Task: estimate the HISS result for near-interfacial V_O in model 2 of an amorphous SiO₂/InGaZnO₄ bilayer, both layers amorphous (5.4 Å into the amorphous SiO2 from interface 1, total charge 0, reaction: Si-Si + a free H atom → Si• + H-Si, or a bridge of H) (remark: one path at one site in one model; the start was held apart, and is no minimum; not checked against measurements).
Answer: energy of reaction (final minus initial state) -1.06 eV